Simulation summary

Q: What does DFT (r2SCAN) give for PrIrIn5 (P4/mmm)?
A: The average interband contribution to Im(ε) in the 800–2500 nm range is 29.

Task: estimate the hybrid DFT (HSE06) result for RbNi(SO3)2 (R-3).
Answer: computed spin-resolved band gap (one channel) 4.43 eV